Calculated properties

Calculations on thermal ALD of MoSi2 on Mo/Si-terminated tetragonal MoSi2(110) from MoH2Cp2, then SiH4, then H2 (doses: 10 Pa for 2 s then 100 Pa for 10 s then 100 Pa for 10 s, with 5 s purges) with a mean-field microkinetic model on r²SCAN+rVV10//rev-vdW-DF2 (worse than guessing on published processes) (remark: this model missed its lab check; the precursor already loosens a ligand as it lands; the model has no sink for the precursor's carbon, so any that stays limits growth; no growth of MoSi2; that may be false, as this functional puts deposition too far uphill) yield a net Mo growth per cycle (100 °C) of 0.00 atoms/nm² and a net Si growth per cycle (100 °C) of 0.00 atoms/nm².